First-principles data

| Compound | Symmetry | Functional | Result |
|---|---|---|---|
| Ba₃Ga₂Se₆ | C2/c, #15 | r²SCAN+rVV10 shifted to the HSE06 gap | refractive index at long wavelengths 2.36; electronic permittivity 5.56; refractive index at 589 nm 2.49; birefringence at long wavelengths 0.076; birefringence at 589 nm 0.084; Abbe number 13 |
| NaTlCa₂F₈ | Pmmm, #47 | r2SCAN | mean Bader basin volume (Na) 8.2 Å³; mean Bader basin volume (Tl) 14.2 Å³; mean Bader basin volume (Ca) 11.5 Å³; mean Bader basin volume (F) 14.4 Å³ |
| La₄Ru₂In | P1, #1 | r2SCAN | plasma frequency 1.22 eV; rms Fermi velocity 1.60 ×10⁵ m/s; resistivity times mean free path 57.1 ×10⁻¹⁶ Ω m²; lowest plasma frequency 1.15 eV; highest plasma frequency 1.28 eV; resistivity times mean free path along best axis 54.5 ×10⁻¹⁶ Ω m² |
| MgAgAuGa | F-43m | r2SCAN | nearest neighbours (Ag–Ga) 2.80 Å; nearest neighbours (Mg–Ag) 2.80 Å; nearest neighbours (Mg–Au) 2.80 Å |